First-principles data

When oxygen-vacancy–nitrogen complex near the interface of an amorphous HfO$_{2}$ film on amorphous In$_{2}$O$_{3}$ (distance from interface 1 into the amorphous In$_{2}$O$_{3}$: 6.5 Å) is calculated with r²SCAN (remark: one site in one model; a lower structure may be missing; the defect moves or rebonds away from this site; includes a wider rearrangement of the stack; an unsure charge correction; its depth differs with its charge; not checked against measurements), the passivation reaction energy (negative if exothermic) exchanging atoms with N2 molecules (Fermi level at mid-gap of amorphous In2O3) is -2.33 eV and the passivation reaction energy (negative if exothermic) from NH3, releasing 3/2 H2 (Fermi level at mid-gap of amorphous In2O3) is -1.34 eV. When an O vacancy with added N near the interface of amorphous HfO2 on amorphous InGa3Zn2O8 (0.2 Å into the amorphous HfO2 from interface 1) is calculated with HISS (remark: one site in one model; includes a wider rearrangement of the stack; a lower structure may be missing; not checked against measurements), the passivation reaction energy (negative if exothermic) exchanging atoms with N2 molecules (Fermi level at mid-gap of amorphous InGa3Zn2O8) is -0.92 eV and the passivation reaction energy (negative if exothermic) from NH3, releasing 3/2 H2 (Fermi level at mid-gap of amorphous InGa3Zn2O8) is 0.31 eV. We ran r²SCAN on an O vacancy with added N near the interface of monoclinic HfO2(001) on amorphous SiO2 (0.5 Å into the monoclinic HfO2 from interface 2) (remark: one site in one model; includes a wider rearrangement of the stack; not checked against measurements) and found that its passivation reaction energy (negative if exothermic) exchanging atoms with N2 molecules (Fermi level at mid-gap of monoclinic HfO2) is -1.59 eV and its passivation reaction energy (negative if exothermic) from NH3, releasing 3/2 H2 (Fermi level at mid-gap of monoclinic HfO2) is -0.60 eV. When oxygen-vacancy–nitrogen complex near the interface of an amorphous SiO$_{2}$ film on amorphous InGaZnO$_{4}$ (distance from interface 1 into the amorphous SiO$_{2}$: 5.6 Å) is calculated with HSE (remark: one site in one model; a lower state of another sort isn't counted; not checked against measurements), the passivation reaction energy (negative if exothermic) exchanging atoms with N2 molecules (Fermi level at mid-gap of amorphous InGaZnO4) is 4.27 eV and the passivation reaction energy (negative if exothermic) from NH3, releasing 3/2 H2 (Fermi level at mid-gap of amorphous InGaZnO4) is 5.38 eV.